compound & space group & functional & result \\
\hline
Na2AgPmBr6 & R3 & r²SCAN+rVV10 & m* of holes parallel to the (001) plane 4.4 mₑ; hole effective mass along c 3.2 mₑ \\
Na3FeSiO7B & P2_1/m & r²SCAN+U & mh* (∥ b) 0.66 mₑ; effective mass of holes in the a direction 33 mₑ \\
ZnCeBa2Se5 & Cmc2_1 & r²SCAN+rVV10 & hole effective mass along c 0.63 mₑ; effective mass of holes in the a direction 0.99 mₑ; mh* (∥ b) 20 mₑ \\
Pb2BaS3 & Immm & r²SCAN+rVV10 & mh* (∥ b) 0.25 mₑ; hole effective mass along c 0.53 mₑ; effective mass of holes in the a direction 0.61 mₑ \\
K2TiF6 & P63mc & r2SCAN meta-GGA & m* of holes parallel to the (001) plane 14 mₑ; hole effective mass along c 12 mₑ \\
C4HN5 & P2_1/c & r²SCAN+rVV10 & hole effective mass at 10° from the normal to the ab plane 3.6 mₑ; mh* (∥ b) 9.0 mₑ; valence-band hole effective mass at an angle of 10° to a 11 mₑ \\
CHKN4O & P2_1/c & r²SCAN+rVV10 & mh* along [10−1] 2.8 mₑ; mh* (∥ b) 5.6 mₑ; hole effective mass mh* at 24° from the (100) normal 15 mₑ \\
C11H7NO2 & P-1 & r²SCAN+rVV10 & hole effective mass mh* at 8° to the [10−1] axis 3.1 mₑ; hole effective mass mh* at 19° to the [101] axis 3.9 mₑ \\
SnCuF6 & P-1 & r2SCAN meta-GGA & hole mass 35° off the (010) normal 7.1 mₑ; hole effective mass mh* at 14° from [010] 15 mₑ \\
In4LiCl5 & I4/m & r²SCAN+rVV10 & m* of holes parallel to the (001) plane 1.6 mₑ; hole effective mass along c 2.1 mₑ \\
CeNa2KCl8 & P2/m & r²SCAN+rVV10 & effective mass of holes in the a direction 0.13 mₑ \\
Pb2GeF8 & C2/m & r2SCAN meta-GGA & hole effective mass at 9° from the normal to the ab plane 1.4 mₑ; mh* (∥ b) 3.2 mₑ; valence-band hole effective mass at an angle of 9° to a 7.9 mₑ \\
DyAgSe2 & P212121 & r2SCAN meta-GGA & mh* (∥ b) 0.47 mₑ; hole effective mass along c 0.60 mₑ; effective mass of holes in the a direction 0.84 mₑ \\
RbAs4O6F & P6/mmm & r²SCAN+rVV10 & m* of holes parallel to the (001) plane 4.7 mₑ; hole effective mass along c 2.4 mₑ \\
SCl2 & P212121 & r²SCAN+rVV10 & hole effective mass along c 15 mₑ; mh* (∥ b) 18 mₑ; effective mass of holes in the a direction 20 mₑ \\
LiBaNpTe3 & Cmcm & r²SCAN+rVV10 & mh* (∥ b) 1.4 mₑ; effective mass of holes in the a direction 1.5 mₑ; hole effective mass along c 2.0 mₑ \\